{"compound": "low-density a-InGaZnO4 model with ρ = 5.24 g·cm⁻³", "system": "Ga atom (bonded to 4 O; 3.77 Å from the defect) at an O vacancy (charge 0; the missing O was bonded to 2 In, 1 Ga and 1 Zn; nearest metals Ga at 1.6 Å, Zn at 1.7 Å, In at 2.5 Å, In at 3.2 Å and Ga at 3.8 Å)", "method": "LAK on r2SCAN geometries", "remark": "such values missed their lab check; a learned potential made the glass", "⁷¹Ga C_Q [MHz]": -5.5}